Calculations on ordered Si0.375Ge0.625 [No. 25] (+1.5% biaxial strain parallel to (100), zero out-of-plane strain) with PET-OMat-S (machine-learned potential) (remark: without LO-TO splitting) yield a highest optical phonon frequency at Γ of 428 cm-1.